{"formula": "H-covered diamond(111) with one H per top C site", "case": "ordered monolayer of the alkyne C20H38 (C-H* + R-C≡CH → C-CH=CHR*, R = octadecyl)", "xc": "optB88-vdW on rev-vdW-DF2 geometries", "remark": "not checked against measurements; a small difference, which magnifies errors", "grafting energy per additional molecule between grafting densities of 3.65 and 4.56 nm⁻² (negative = favourable) [eV]": -3.5, "grafting energy per additional molecule between grafting densities of 4.56 and 5.21 nm⁻² (negative = favourable) [eV]": -3.6}